ωB97X-D3(BJ) run on gaseous IrS2⁺, singlet, rearranged, cation of: iridium disulfide (remark: a ground state's spin is unsure) finished: closest Ir-S distance = 2.194 Å, ∠S–Ir–S = 52 °